{"compound": "Ti2VC", "space_group": "P63/mmc", "method": "r²SCAN", "volume per atom [Å3/atom]": 13.3}
{"compound": "NaAg₂PoF", "space_group": "P4/mmm", "method": "LDA", "volume per atom [Å3/atom]": 19.1}
{"compound": "NaRhBr6", "space_group": "R-3", "method": "HSE06", "volume per atom [Å3/atom]": 27.9}
{"compound": "Ce₂N₂Se", "space_group": "P3̄m1", "method": "HSE06", "volume per atom [Å3/atom]": 18.2}